Calculated properties

TiNb2Ru3 (P-3m1), (11-20) surface, 4.4 Å film by r2SCAN+SOC (remark: doubtful: it includes the strain energy of another functional's geometry) → surface energy σ 2.13 J m-2
SnZr3, (001)-cut slab, ~10 Å thick, outermost Sn replaced by Pb by MGGAC → vacuum work function 4.20 eV
SrCa2In4O9 (R32) by HSE06 → theoretical energy band gap 3.09 eV
PtIr9W2 (P4/mmm, tetragonal), V(Ir) (q = 0) (site 3 of 4), supercell of 48 atoms by HSE06 → electronic density of states near the Fermi level (within about 0.4 eV) 0.483 states/eV per atom
CsTi5Se8 (C2/m), Bi substituting for Se (site 3 of 4), 1 in 16 by HSE06 (remark: doubtful: it includes the strain energy of another functional's geometry) → substitution energy 2.49 eV
RuLa2CaO6 (P2_1/c, monoclinic) by HSE12s (remark: doubtful) → theoretical widest gap in the density of states around EF 2.506 eV
AlPtTcTi (F-43m, cubic) by r²SCAN → formation energy per atom -0.95 eV/atom
reidite (ZrSiO4) (I4_1/a, tetragonal), Li(Si), 1 out of 4 by PBEsol+SOC → total magnetization of the cell 2.999 Bohr magnetons, maximum local spin moment 0.506 Bohr magnetons, maximum on-site orbital magnetic moment (absolute value) 0.003 Bohr magnetons
BeRbI3 (C2/m, monoclinic), V(Rb) (q = 0), 30-atom host supercell, chemical potentials taken from the elemental phases by MACE-MPA-0 (machine-learned potential) → defect formation enthalpy ΔHf 3.18 eV
ScIrRh6 (Fm-3m) by PBEsol → electronic density of states near the Fermi level (within about 0.4 eV) 0.898 states/eV per atom
Hf5Sc3P8 (R-3m, rhombohedral), Cl(P) (next to 4 Hf and 2 Sc), dopant: Cl, 6.25% by HSE06 → electronic density of states near the Fermi level (within about 0.4 eV) 0.285 states/eV per atom
MnBa2O4 (I4/mmm, tetragonal) by PBEsol (remark: not the ground state) → electronic density of states near the Fermi level (within about 0.4 eV) 0.227 states/eV per atom, DOS spin polarization near EF 93.65 %, maximum local spin moment 2.476 Bohr magnetons
ZrYSe3 (P2_1/m, monoclinic), (0 1 0)-oriented surface, film 5.7 angstroms in thickness by HSE06 → vacuum work function 4.28 eV
TaRuGe (P-6m2), (11-20) surface, 4.3 Å film by GAM → surface energy σ 2.31 J m-2
Ag2Au7 (P-31m, trigonal), (0001)-oriented surface, film 14.2 angstroms in thickness by r²SCAN (remark: doubtful) → vacuum work function 5.05 eV
Ni2RuW (I-4m2, tetragonal), (1 0 0)-oriented surface, film 7.4 angstroms in thickness by HSE03 → theoretical energy band gap 0.00 eV